Simulation summary

## ZrTiNbPd [#35]
r2SCAN results
volume: 18 Å³ per atom

## Zr3GeO8 [#215]
rigid-ion Morse (force field) results
lowest optical phonon at the zone centre (negative if imaginary): -60.49 cm⁻¹